Computed values

rutile SnO2 in P42/mnm, tin-site tantalum neighboring tin-site gallium (Ta_Sn–Ga_Sn), charge +1, spin 1/2, about Cs symmetry, nucleus: Sn with 6 O at 2.06 to 2.07 Å, 4.66 Å from the atom with the most spin / r²SCAN on HSE06 geometries (remark: the isotropic part lacks core polarization) / isotropic ¹¹⁹Sn hyperfine coupling a: 22.1 MHz / axial ¹¹⁹Sn hyperfine coupling b (A∥ = a + 2b): 0.49 MHz